formula; symmetry; theory; result
Y4RuAu3; P4/mmm; DFT-r2SCAN; "interband contribution to ε_2 at 0.5 eV 63; interband contribution to ε_2 at 0.75 eV 37; interband contribution to ε_2 at 1 eV 22; interband contribution to ε_2 at 1.25 eV 15; interband contribution to ε_2 at 1.5 eV 11; interband contribution to ε_2 at 2 eV 11"
Sr3MgZn8; R3m; DFT-r2SCAN; "abs. cross section per particle volume (small sphere in water, 400–700 nm) 15 μm²/μm³; abs. cross section per particle volume (small sphere in water, 700–1350 nm) 3.3 μm²/μm³"
ScPd4In; C2/m; DFT-r2SCAN; "EFG V_zz (Sc) 1.48 ×10²¹ V/m²; quadrupole asymmetry parameter for scandium 0.29; Sc quadrupolar coupling magnitude 7.87 MHz; maximum scandium nuclear quadrupole resonance (NQR) frequency 1.67 MHz; EFG V_zz (In) 1.97 ×10²¹ V/m²; quadrupole asymmetry parameter for indium 0.05"
NbIr8; I4/mmm; DFT-r2SCAN; "real dielectric function ε_1(633 nm) -7.1; imaginary relative permittivity (2nk) at 633 nm 37"